Computed values

Crystal & Space group & Method & ΔHf [eV per atom] \\
\hline
Ta2Hf2CN3 & P-3m1 & r²SCAN+D3(BJ) & -1.5 \\